First-principles data

compound & space group & functional & result \\
\hline
(C4H4N2)(C6H2O4Cl2) & P-1 & r2SCAN+rVV10 & mean Bader charge (C) 0.60 e; mean Bader charge (H) 0.30 e; mean Bader charge (O) -1.19 e; mean Bader charge (N) -1.29 e; mean Bader charge (Cl) -0.21 e \\
potassium tetrafluoroferrate(III) & Cmcm & r2SCAN+U & mean Bader charge (K) 0.91 e; mean Bader charge (Fe) 2.15 e; mean Bader charge (F) -0.77 e \\